orthorhombic As4Ba5Pd4 (Immm), temperature: 1200 by PET-MAD, by classical dynamics at 300 K -> linear thermal expansion at 300 K in dynamics under a universal potential 15.6 10⁻⁶/K